First-principles data

Compound; Space group; System; Theory; Remark; Result
InGaZnO4; P2/m; N at the O position, Ga and Zn arranged in rows, defect charge 0, total spin 1/2, O position surrounded by 2 Ga and 2 Zn at an average distance of 2.03 Å, approximate point group Cs; PBEsol on HSE06 geometries; -; "net spin magnetization summed over all Ga sites -0.01 electrons; net spin magnetization summed over all In sites 0.00 electrons; net spin magnetization summed over all N sites 0.73 electrons; net spin magnetization summed over all O sites 0.23 electrons; net spin magnetization summed over all Zn sites 0.05 electrons"
alpha-GaN; -; H interstitial, q = 0, S = 1/2, approximately C_3v symmetry; r2SCAN on HSE06 geometries; this charge is never the stable one; "net spin magnetization summed over all Ga sites 0.05 electrons; net spin magnetization summed over all H sites 0.55 electrons; net spin magnetization summed over all N sites 0.39 electrons"